Sc8PSe4S3 in R-3m
functional: r²SCAN
colour CIELAB (L*): 66
colour CIELAB (a*): 12
colour CIELAB (b*): 37
colour CIELAB (C*): 38

LaAu2GaGe in P4/nmm
functional: r²SCAN
colour CIELAB (L*): 77
colour CIELAB (a*): -1
colour CIELAB (b*): 1
colour CIELAB (C*): 1

ScZr2Zn9 in R-3m
functional: r²SCAN
log moment slope with log volume: 0.37
hydrostatic bulk modulus: 105 GPa

CaLaSeS in R3m
functional: r2SCAN+rVV10
energy of formation: -2.33 eV/atom